r2SCAN with HSE06 band edges run on SrSiO3 in P-1, interstitial H, in the growth that favours it most finished: defect formation energy ΔH_D,q (q = +1, E_F = E_V) = -1.94 eV, defect formation energy ΔH_D,q (q = 0, E_F = E_V) = 3.07 eV, defect formation energy ΔH_D,q (q = -1, E_F = E_V) = 6.35 eV
r²SCAN run on (011)-oriented SnAu₃Mg₂La₃ surface in No. 38, outermost layer La, subsurface Au finished: work function φ = 2.49 eV
r2SCAN+rVV10 run on (110)-oriented GaBi₃S₆ surface in No. 36, outermost layer S, subsurface Bi finished: occupied surface-state energy relative to the VBM = 0.20 eV, directionally averaged tensile surface stress = 0.9 N/m
r2SCAN with HSE06 band edges run on WBi₂O₆ in No. 29, native W interstitial (remark: further charges may be stable) finished: number of unpaired electrons (q = +6) = 0.00, number of unpaired electrons (q = +4) = 0.00, number of unpaired electrons (q = +3) = 1